α-Al$_2$O$_3$, Rh-on-Al substitution (RhAl), μ$_{tot}$(q = +2) = 2 μB, μ$_{tot}$(q = +1) = 1 μB by HISS + one-dimensional multiphonon theory with HSE06 coupling (remark: depends on where the coupling is taken; such values missed their lab check badly, and real capture can be far faster) -> hole capture cross section by direct multiphonon emission at 300 K for the defect in charge state +1 6.2e-20 cm²
quartz (SiO$_2$) in P3$_2$21, Nb-on-Si substitution (NbSi), μ$_{tot}$(q = +1) = 0 μB, μ$_{tot}$(q = 0) = 1 μB by HSE06 + one-dimensional multiphonon theory (remark: the carrier changes its orbital on the way; from an extrapolated curve; other routes probably dominate; depends on where the coupling is taken; such values missed their lab check badly, and real capture can be far faster) -> electron capture cross section by direct multiphonon emission at 300 K for the defect in charge state +1 5.2e-17 cm², electron capture cross section by direct multiphonon emission at 150 K for the defect in charge state +1 2.3e-17 cm², electron capture cross section by direct multiphonon emission at 450 K for the defect in charge state +1 1.5e-16 cm², C$_n$ (300 K, direct multiphonon capture, defect charge q = +1 before capture) 8.6e-10 cm³/s, E$_a$ of the electron capture cross section around 300 K, defect initially in charge state +1 0.05 eV
diamond cubic Si, interstitial Mg (Mg$_{\mathrm{i}}$), μ$_{tot}$(q = +2) = 0 μB, μ$_{tot}$(q = +1) = 1 μB by r2SCAN + one-dimensional multiphonon theory with HSE06 coupling (remark: depends on the cell's size; from an extrapolated curve; other routes probably dominate; such values missed their lab check badly, and real capture can be far faster) -> electron capture cross section by direct multiphonon emission at 300 K for the defect in charge state +2 2.3e-20 cm²
monoclinic HfO$_2$, interstitial F (F$_{\mathrm{i}}$), total magnetic moment 1 μB for q = 0 and 0 μB for q = -1, metastable configuration at q = 0 by HISS + one-dimensional multiphonon theory with HSE06 coupling (remark: the host also self-traps holes; from an extrapolated curve; near or past the s-wave limit, so it only shows fast capture; such values missed their lab check badly, and real capture can be far faster) -> hole capture cross section by direct multiphonon emission at 300 K for the defect in charge state -1 2.2e-13 cm²
diamond-cubic Ge in Fd-3m, Ni on Ge's site, net spin 1 μB at charge -1 and 2 μB at charge -2 by HISS + one-dimensional multiphonon theory with HSE06 coupling (remark: the spin is unsure; from an extrapolated curve; other routes probably dominate; such values missed their lab check badly, and real capture can be far faster) -> hole capture cross section by direct multiphonon emission at 300 K for the defect in charge state -2 5.3e-19 cm²
beta-Si$_3$N$_4$ in P6$_3$/m, interstitial Fe (Fe$_{\mathrm{i}}$), total magnetic moment 3 μB for q = -1 and 2 μB for q = -2, metastable configuration at q = -2 by HISS + one-dimensional multiphonon theory with HSE06 coupling (remark: a real capture probably passes through an excited state; such values missed their lab check badly, and real capture can be far faster) -> electron capture cross section by direct multiphonon emission at 300 K for the defect in charge state -1 1.1e-17 cm²
4H-SiC, Au-on-Si substitution (AuSi), at the h site of Si, total magnetic moment 2 μ_B for q = -1 and 1 μ_B for q = -2 by r2SCAN + one-dimensional multiphonon theory with HSE06 coupling (remark: from an extrapolated curve; other routes probably dominate; such values missed their lab check badly, and real capture can be far faster) -> electron capture cross section by direct multiphonon emission at 300 K for the defect in charge state -1 1.9e-19 cm², hole capture cross section by direct multiphonon emission at 300 K for the defect in charge state -2 3.4e-24 cm²
cubic In$_2$O$_3$, Bi-on-In substitution (BiIn), on In bonded to 6 O at 2.19 Å on average, magnetization 1 μB per cell at charge +1 and 0 μB per cell at charge 0 by HSE06 + one-dimensional multiphonon theory (remark: from an extrapolated curve; near or past the s-wave limit, so it only shows fast capture; such values missed their lab check badly, and real capture can be far faster) -> electron capture cross section by direct multiphonon emission at 300 K for the defect in charge state +1 1.4e-12 cm², electron capture cross section by direct multiphonon emission at 150 K for the defect in charge state +1 2.9e-12 cm², electron capture cross section by direct multiphonon emission at 450 K for the defect in charge state +1 9e-13 cm², C$_n$ (300 K, direct multiphonon capture, defect charge q = +1 before capture) 3.6e-05 cm³/s, E$_a$ of the electron capture cross section around 300 K, defect initially in charge state +1 -0.03 eV
alpha-GaN, vacancy on the Ga sublattice (VGa), μ$_{tot}$(q = -2) = 1 μB, μ$_{tot}$(q = -3) = 0 μB by HSE06 + one-dimensional multiphonon theory (remark: such values missed their lab check badly, and real capture can be far faster) -> electron capture cross section by direct multiphonon emission at 300 K for the defect in charge state -2 2.3e-20 cm², electron capture cross section by direct multiphonon emission at 150 K for the defect in charge state -2 2.5e-21 cm², electron capture cross section by direct multiphonon emission at 450 K for the defect in charge state -2 6.6e-20 cm², C$_n$ (300 K, direct multiphonon capture, defect charge q = -2 before capture) 5.9e-13 cm³/s, E$_a$ of the electron capture cross section around 300 K, defect initially in charge state -2 0.07 eV
InGaZnO$_4$ in P2/m, Sn–vacancy defect pair (SnGa–VO), ordered-cation cell, O site, neighbours 2 Ga + 2 Zn, d$_{avg}$ = 1.99 Å, M = 0 μB (q = +3), M = 1 μB (q = +2), metastable at q = +3 by HSE06 + one-dimensional multiphonon theory (remark: one charge is never the lowest (negative U); the pair isn't bound at some charges; from an extrapolated curve; near or past the s-wave limit, so it only shows fast capture; such values missed their lab check badly, and real capture can be far faster) -> electron capture cross section by direct multiphonon emission at 300 K for the defect in charge state +3 4.5e-13 cm², electron capture cross section by direct multiphonon emission at 150 K for the defect in charge state +3 2.8e-13 cm², electron capture cross section by direct multiphonon emission at 450 K for the defect in charge state +3 5.9e-13 cm², C$_n$ (300 K, direct multiphonon capture, defect charge q = +3 before capture) 1.1e-05 cm³/s, E$_a$ of the electron capture cross section around 300 K, defect initially in charge state +3 0.02 eV
β-Ga2O3 in C2/m, As on O's site, on the O site with 3 Ga neighbours at a mean 1.91 Å, net spin 0 μB at charge +1 and 1 μB at charge 0, in a metastable form at charge +1 by HISS + one-dimensional multiphonon theory with HSE06 coupling (remark: a lower electronic state was found; one charge is never the lowest (negative U); one vibration describes it poorly; from an extrapolated curve; other routes probably dominate; such values missed their lab check badly, and real capture can be far faster) -> electron capture cross section by direct multiphonon emission at 300 K for the defect in charge state +1 1e-17 cm²
zinc-blende SiGe in F-43m, C on Si's site next to a vacancy of Si, an ordered alloy, net spin 1 μB at charge -1 and 0 μB at charge -2 by HSE06 + one-dimensional multiphonon theory (remark: the spin is unsure; the same atoms are lower as another defect; a lower electronic state was found; such values missed their lab check badly, and real capture can be far faster) -> electron capture cross section by direct multiphonon emission at 300 K for the defect in charge state -1 9.3e-18 cm², electron capture cross section by direct multiphonon emission at 150 K for the defect in charge state -1 4.6e-19 cm², electron capture cross section by direct multiphonon emission at 450 K for the defect in charge state -1 3e-17 cm², C$_n$ (300 K, direct multiphonon capture, defect charge q = -1 before capture) 1.9e-10 cm³/s, E$_a$ of the electron capture cross section around 300 K, defect initially in charge state -1 0.09 eV